First-principles data

We ran r2SCAN on ordered GaAlSe1.5S1.5 [No. 8] (remark: doubtful: it includes the strain energy of another functional's geometry) and found that its GaAlS3–GaAlSe3 mixing energy (Cm endmembers as reference) is 10.29 meV per atom.